Simulation summary

Within r²SCAN+rVV10, La6Ge3TeS2 (C2/m) is found to have a resistivity × MFP, worst axis of 174 ×10⁻¹⁶ Ω m².
Within r2SCAN, PtFe4 (I4/m) is found to have a resistivity × MFP, worst axis of 10.4 ×10⁻¹⁶ Ω m² and a degree of spin polarization of the current of 54 %.
Within r2SCAN, ScYAs2 (P4/mmm) is found to have a resistivity × MFP, worst axis of 88.6 ×10⁻¹⁶ Ω m².
Within r2SCAN, Pt2Ge3 (P63/mmc) is found to have a resistivity × MFP, worst axis of 20.5 ×10⁻¹⁶ Ω m².